Calculated properties

Calculations on Co–Ni–Ta–B metallic glass (51 at.% Co, 18 at.% Ni, 6 at.% Ta and 25 at.% B) with r²SCAN (remark: a learned potential made the glass) yield a ρ of 9.145 g/cm³, a mean coordination number of 11.9, a mean bond length ⟨d⟩ of 2.398 Å and an energy of formation ΔEf of -0.0440 eV/atom.

Calculations on amorphous silicon aluminum germanium oxide (Al/(Si+Al+Ge) = 0.4, Ge/(Si+Al+Ge) = 0.1) with r²SCAN+rVV10 (remark: a learned potential made the glass) yield a ρ of 2.741 g/cm³, an E of 87.5 GPa, an average cation coordination number of 4.12, a mean bond length ⟨d⟩ of 1.702 Å and an energy of formation ΔEf of -2.89 eV/atom.

Calculations on Ni–Ti metallic glass (62 at.% Ni and 38 at.% Ti) with r²SCAN (remark: a learned potential made the glass) yield a ρ of 7.159 g/cm³, a mean coordination number of 12.3, a mean bond length ⟨d⟩ of 2.619 Å and an energy of formation ΔEf of -0.319 eV/atom.

Calculations on amorphous Pb48Ge17Te35 oxide with r²SCAN+rVV10 (remark: a learned potential made the glass) yield a ρ of 6.703 g/cm³, an E of 32.5 GPa, an average cation coordination number of 4.53, a mean bond length ⟨d⟩ of 2.204 Å and an energy of formation ΔEf of -1.34 eV/atom.

Calculations on amorphous Ge18Si16As13Te43.5Se9.5 with a learned potential yield a ρ of 4.604 g/cm³, a number density of 30.71 atoms/nm³ and a mean coordination number of 2.839.

Calculations on a-LaAlON (38.4 at.% La, 5.2 at.% Al, 38.3 at.% O and 18 at.% N) with r²SCAN+rVV10 (remark: a learned potential made the glass) yield a ρ of 5.918 g/cm³, an E of 72.4 GPa, an average cation coordination number of 5.53, a mean bond length ⟨d⟩ of 2.413 Å and an energy of formation ΔEf of -2.84 eV/atom.

Calculations on amorphous Hf81Ta12Al7 oxide with r²SCAN+rVV10 (remark: a learned potential made the glass) yield a ρ of 9.017 g/cm³, an E of 147 GPa, an average cation coordination number of 6.24, a mean bond length ⟨d⟩ of 2.074 Å and an energy of formation ΔEf of -3.59 eV/atom.

With r²SCAN+rVV10, we obtain for amorphous aluminum lanthanum yttrium oxide (Al₀.₆₆La₀.₂₂Y₀.₁₂O₁.₅) (remark: a learned potential made the glass) a ρ of 4.220 g/cm³, an E of 108 GPa, an average cation coordination number of 5.16, a mean bond length ⟨d⟩ of 2.081 Å and an energy of formation ΔEf of -3.43 eV/atom.

Calculations on Co–Hf–Al metallic glass (70 at.% Co, 18 at.% Hf and 12 at.% Al) with r²SCAN (remark: a learned potential made the glass) yield a ρ of 9.798 g/cm³, a mean coordination number of 12.5, a mean bond length ⟨d⟩ of 2.644 Å and an energy of formation ΔEf of -0.119 eV/atom.

Calculations on a-SiAlON (27.8 at.% Si, 11.4 at.% Al, 37.1 at.% O and 23.7 at.% N) with r²SCAN+rVV10 (remark: a learned potential made the glass) yield a ρ of 2.838 g/cm³, an E of 153 GPa, an average cation coordination number of 4.10, a mean bond length ⟨d⟩ of 1.727 Å and an energy of formation ΔEf of -2.20 eV/atom.

With r²SCAN+rVV10, we obtain for amorphous B66Mg19Al15 oxide (remark: a learned potential made the glass) a ρ of 2.329 g/cm³, an E of 62.8 GPa, an average cation coordination number of 3.71, a mean bond length ⟨d⟩ of 1.636 Å and an energy of formation ΔEf of -2.72 eV/atom.

Calculations on amorphous hafnium yttrium silicon oxide (Y/(Hf+Y+Si) = 0.26, Si/(Hf+Y+Si) = 0.24) with r²SCAN+rVV10 (remark: a learned potential made the glass) yield a ρ of 6.732 g/cm³, an E of 118 GPa, an average cation coordination number of 5.79, a mean bond length ⟨d⟩ of 2.086 Å and an energy of formation ΔEf of -3.58 eV/atom.

With r²SCAN+rVV10, we obtain for amorphous lanthanum scandium hafnium oxide (Sc/(La+Sc+Hf) = 0.39, Hf/(La+Sc+Hf) = 0.22) (remark: a learned potential made the glass) a ρ of 6.139 g/cm³, an E of 106 GPa, an average cation coordination number of 6.20, a mean bond length ⟨d⟩ of 2.259 Å and an energy of formation ΔEf of -3.77 eV/atom.

With r²SCAN+rVV10, we obtain for amorphous Ga50Mg30Zn20 oxide (remark: a learned potential made the glass) a ρ of 4.716 g/cm³, an E of 112 GPa, an average cation coordination number of 4.56, a mean bond length ⟨d⟩ of 1.952 Å and an energy of formation ΔEf of -2.16 eV/atom.

With r²SCAN, we obtain for Co–Ta–P metallic glass (70 at.% Co, 6 at.% Ta and 24 at.% P) (remark: a learned potential made the glass) a ρ of 8.810 g/cm³, a mean coordination number of 11.7, a mean bond length ⟨d⟩ of 2.497 Å and an energy of formation ΔEf of -0.195 eV/atom.

Calculations on amorphous Co71Ta18Si11 with r²SCAN (remark: a learned potential made the glass) yield a ρ of 10.65 g/cm³, a mean coordination number of 12.5, a mean bond length ⟨d⟩ of 2.582 Å and an energy of formation ΔEf of -0.0589 eV/atom.

With r²SCAN+rVV10, we obtain for amorphous silicon strontium boron oxide (Sr/(Si+Sr+B) = 0.24, B/(Si+Sr+B) = 0.1) (remark: a learned potential made the glass) a ρ of 2.922 g/cm³, an E of 62.0 GPa, an average cation coordination number of 4.60, a mean bond length ⟨d⟩ of 1.959 Å and an energy of formation ΔEf of -3.04 eV/atom.

Calculations on Co–Zr–Si metallic glass (70 at.% Co, 17 at.% Zr and 13 at.% Si) with r²SCAN (remark: a learned potential made the glass) yield a ρ of 7.835 g/cm³, a mean coordination number of 12.4, a mean bond length ⟨d⟩ of 2.628 Å and an energy of formation ΔEf of -0.161 eV/atom.

With r²SCAN+rVV10, we obtain for amorphous indium germanium tungsten oxide (Ge/(In+Ge+W) = 0.28, W/(In+Ge+W) = 0.12) (remark: a learned potential made the glass) a ρ of 6.098 g/cm³, an E of 82.8 GPa, an average cation coordination number of 5.27, a mean bond length ⟨d⟩ of 2.031 Å and an energy of formation ΔEf of -1.85 eV/atom.

With a learned potential, we obtain for amorphous silicon magnesium oxide (Mg/(Si+Mg) = 0.29) a ρ of 2.401 g/cm³, a number density of 72.10 atoms/nm³ and an average cation coordination number of 4.178.

With r²SCAN+rVV10, we obtain for amorphous Nb38Zr33Ti29 oxide (remark: a learned potential made the glass) a ρ of 4.661 g/cm³, an E of 111 GPa, an average cation coordination number of 6.04, a mean bond length ⟨d⟩ of 2.027 Å and an energy of formation ΔEf of -3.22 eV/atom.

Calculations on a-In–Ge–Te–S (18 at.% In, 9 at.% Ge, 66 at.% Te and 7 at.% S) with r²SCAN+rVV10 (remark: a learned potential made the glass) yield a ρ of 5.544 g/cm³, an E of 23.2 GPa, a mean coordination number of 2.92, a mean bond length ⟨d⟩ of 2.767 Å and an energy of formation ΔEf of -0.131 eV/atom.

With r²SCAN, we obtain for Co–Fe–Ta–Ge metallic glass (39 at.% Co, 36 at.% Fe, 17 at.% Ta and 8 at.% Ge) (remark: a learned potential made the glass) a ρ of 10.39 g/cm³, a mean coordination number of 12.4, a mean bond length ⟨d⟩ of 2.628 Å and an energy of formation ΔEf of 0.0447 eV/atom.

Calculations on amorphous As24Sb23Si11.5S35.7Te5.8 with a learned potential yield a ρ of 3.841 g/cm³, a number density of 33.98 atoms/nm³ and a mean coordination number of 2.786.